First-principles data

crystal & space group & functional & result \\
\hline
Y₂Pd₅Sn₂ & #123 & r²SCAN & number of 5p electrons per tin atom in filled states 2.9; occupied Sn 5p band center relative to the Fermi level -3.21 eV \\
Ba₂YInO₅ & #36 & r²SCAN & number of 5p electrons per barium atom in filled states 5.9; VBM-referenced center of mass of the occupied Ba 5p partial DOS -10.44 eV; number of 4d electrons per yttrium atom in filled states 1.3; VBM-referenced center of mass of the occupied Y 4d partial DOS -1.72 eV; number of 5s electrons per indium atom in filled states 0.6; VBM-referenced center of mass of the occupied In 5s partial DOS -4.45 eV \\
Ba₃AgSn & #11 & r²SCAN & number of 5p electrons per tin atom in filled states 4.3; occupied Sn 5p band center relative to the Fermi level -1.30 eV \\
K₂Na₂P₂S₆ & #12 & r2SCAN+rVV10 & number of 3p electrons per potassium atom in filled states 6.0; VBM-referenced center of mass of the occupied K 3p partial DOS -13.13 eV; number of 3p electrons per phosphorus atom in filled states 2.9; number of 3p electrons per sulfur atom in filled states 4.8; VBM-referenced center of mass of the occupied S 3p partial DOS -1.86 eV \\
SrLa5P6 & C2/m & r2SCAN+rVV10 & number of 5d electrons per lanthanum atom in filled states 1.9; number of 4f electrons per lanthanum atom in filled states 0.2; occupied La 4f band center relative to the Fermi level -0.73 eV; number of 3p electrons per phosphorus atom in filled states 4.0; occupied P 3p band center relative to the Fermi level -1.06 eV \\
MoPt₁₂Cu₃ & #123 & r²SCAN & number of 4d electrons per molybdenum atom in filled states 5.1; occupied Mo 4d band center relative to the Fermi level -3.62 eV; number of 5d electrons per platinum atom in filled states 8.9; occupied Pt 5d band center relative to the Fermi level -3.62 eV; number of 3d electrons per copper atom in filled states 9.7; occupied Cu 3d band center relative to the Fermi level -2.27 eV \\
YFeRhGe₂ & #119 & r²SCAN & number of 4d electrons per yttrium atom in filled states 2.1; occupied Y 4d band center relative to the Fermi level -2.82 eV; number of 3d electrons per iron atom in filled states 6.7; occupied Fe 3d band center relative to the Fermi level -3.08 eV; number of 4d electrons per rhodium atom in filled states 8.4; occupied Rh 4d band center relative to the Fermi level -3.01 eV \\
C13H13ClN2O2 & P21 & r2SCAN+rVV10 & number of 2p electrons per carbon atom in filled states 2.7; VBM-referenced center of mass of the occupied C 2p partial DOS -5.04 eV; number of 1s electrons per hydrogen atom in filled states 0.6; VBM-referenced center of mass of the occupied H 1s partial DOS -6.12 eV; number of 2p electrons per oxygen atom in filled states 4.7; VBM-referenced center of mass of the occupied O 2p partial DOS -2.83 eV \\
Sc₂Cu₂Si₃ & #63 & r²SCAN & number of 3d electrons per scandium atom in filled states 2.0; occupied Sc 3d band center relative to the Fermi level -2.51 eV; number of 3d electrons per copper atom in filled states 9.7; occupied Cu 3d band center relative to the Fermi level -4.18 eV; number of 3p electrons per silicon atom in filled states 3.3; occupied Si 3p band center relative to the Fermi level -4.00 eV \\
C₅H₂BrI₂N & #62 & r2SCAN+rVV10 & number of 2p electrons per carbon atom in filled states 2.6; VBM-referenced center of mass of the occupied C 2p partial DOS -5.05 eV; number of 1s electrons per hydrogen atom in filled states 0.7; VBM-referenced center of mass of the occupied H 1s partial DOS -5.93 eV; number of 2p electrons per nitrogen atom in filled states 3.4; VBM-referenced center of mass of the occupied N 2p partial DOS -3.59 eV \\
C24H24Cl2N8O4Pt & P-1 & r2SCAN+rVV10 & number of 2p electrons per nitrogen atom in filled states 3.7; VBM-referenced center of mass of the occupied N 2p partial DOS -5.48 eV; number of 1s electrons per hydrogen atom in filled states 0.6; VBM-referenced center of mass of the occupied H 1s partial DOS -6.54 eV; number of 3p electrons per chlorine atom in filled states 5.7; VBM-referenced center of mass of the occupied Cl 3p partial DOS -0.64 eV \\
Cs₅Au₂HCl & #63 & r2SCAN+rVV10 & number of 3p electrons per chlorine atom in filled states 5.8; occupied Cl 3p band center relative to the Fermi level -5.31 eV \\